Simulation summary

Q: What does PET-OMat-S (machine-learned potential) give for MgGdPtGe₂ in No. 119?
A: The bulk modulus is 90 GPa.